{"compound": "Ni at the coincidence interface of Cu(111) with C-terminated 3C-SiC(-1-1-1)", "system": "one solute atom per 0.72 nm², matched at 13:9 surface cells, rotated by 13.9°, SiC strained by -1.4% and -1.4%", "method": "DFT-r2SCAN", "remark": "not checked against measurements; an idealized interface, with no sites tried inside the SiC", "free-surface segregation energy from a substitutional site in bulk Cu (negative if bound) (solute on the Cu fracture surface) [eV]": 0.03}
{"compound": "chromium impurity at the CSL Σ5 (210)[001] symmetric tilt boundary in fcc copper", "system": "Γ = 1/0.86 atoms/nm²", "method": "DFT-r2SCAN", "remark": "not checked against measurements", "free-surface segregation energy from a substitutional site in bulk Cu (negative if bound) (solute at its most stable site on either fracture surface) [eV]": -0.23}
{"compound": "W at the coincidence interface of Cu(111) with Ti(0001)", "system": "one solute atom per 0.66 nm², matched at 4:3 surface cells, rotated by 30°, Ti strained by -0.6% and -0.6%", "method": "DFT-r2SCAN", "remark": "not checked against measurements; an idealized interface, with no sites tried inside the Ti; the conductor would break within itself first", "free-surface segregation energy from a substitutional site in bulk Cu (negative if bound) (solute on the Cu fracture surface) [eV]": 0.04}